## the gas-phase ligand exchange Ir(hfac)(CO)2 + SiH3N(CH3)2 → Ir(N(CH3)2)(CO)2 + SiH3OC(CF3)(CHC(CF3)(O)), hfac: hexafluoroacetylacetonate
ωB97X-D3(BJ) results
reacting Ir-O bond length in reactant 1: 2.05 Å
Mayer's bond order for the reacting iridium-oxygen bond in the first-listed reactant: 0.88
Hirshfeld atomic charge on iridium in reactant 1: 0.10 e
Si–N interatomic distance for the bond undergoing reaction in the second reactant: 1.72 Å
BO_Mayer(Si–N) of the reacting bond in reactant 2: 1.11
silicon partial charge in reactant 2 (Hirshfeld scheme): 0.34 e